Simulation summary

[r2SCAN] Sr2NiCuGa2 (Ibam): quadrupole coupling size (Ni) = 3.04 MHz, highest NQR line (Ni) = 1.52 MHz, field gradient Vzz (Cu) = 2.71 ×10²¹ V/m², field gradient's asymmetry (Cu) = 0.14, quadrupole coupling size (Cu) = 14.4 MHz, highest NQR line (Cu) = 7.24 MHz
[r2SCAN+rVV10] Ge2 Se6 Tl3 U1 (C2/m): largest spin moment within a sphere = 1.38 μB
[r2SCAN+rVV10] Ge1 Mn1 Se5 Sr2 (Cmc2₁): formation energy = -1.34 eV/atom
[r2SCAN shifted to the HSE06 gap] Ge1 N5 Nb1 Y2 (Cmc2₁): refractive index at long wavelengths = 2.92, electronic permittivity = 8.50, refractive index at 589 nm = 3.20, birefringence at long wavelengths = 0.304, birefringence at 589 nm = 0.258, onset of direct absorption at 1 per μm = 1.62 eV
[r2SCAN+rVV10] I8 In2 Pb1 (C2/m): volume = 44.1 Å³/atom
[r2SCAN] Pd1 Sn1 Zr4 (P4/mcc): resistivity times mean free path along worst axis = 24.5 ×10⁻¹⁶ Ω m²
[r2SCAN shifted to the HSE06 gap] Ca3 Ga1 P3 (Pnma): refractive index at 589 nm (along a) = 3.32, refractive index at 589 nm (along b) = 3.29, refractive index at 589 nm (along c) = 3.31
[r2SCAN] Ga4 Hf3 Pd2 (C2/m): permittivity at 633 nm (ε1) = 1.7, permittivity at 633 nm (ε2) = 17